First-principles data

| Compound | System | Theory | Remark | Lattice constant a [Å] | Lattice constant b [Å] | Lattice constant c [Å] | Volume per formula unit [Å³] | Mean bond angle at the anions that join octahedra [degrees] | Largest deviation of a cell angle from 90° [degrees] |
|---|---|---|---|---|---|---|---|---|---|
| Ruddlesden-Popper Sr2TiO4 with 1 Sr replaced by Pb per 4 formula units | stress-free, space group Cm, the ideal Ruddlesden-Popper cell's axes a ≤ b | DFT-PBEsol | not checked against measurements | 3.874 | 3.881 | 12.543 | 94.28 | 177.9 | 0.5 |